InGaZnO4 in the amorphous state, reaction In-O + HF → In-F + H-O of one molecule with one In-O bond, one representative 2.26 Å In–O bond, attacked In bonded to 6 O, leaving O bonded to 2 Zn and 2 In at 90°, 99° and 132° to the bond, before the molecule arrives by r2SCAN+rVV10 (remark: a learned potential made the glass) -> Bader charge on the attacked In atom 1.92 e, leaving O Bader charge -1.27 e